Computed values

DFT (r2SCAN) predicts that hexagonal diamond silicon (remark: doubtful: it includes the strain energy of another functional's geometry) has an energy relative to the I-43m structure of -95.30 meV/atom.
MACE-MPA-0 (machine-learned potential) predicts that indium (P63/mmc) has an energy relative to the I-43m structure of -10.11 meV/atom.